formula  symmetry  measured  theory  remark  compression modulus [GPa]
iron  Fm-3m  Fe (α, Im-3m): bulk modulus 172 GPa (293 K)  rVV10  doubtful  290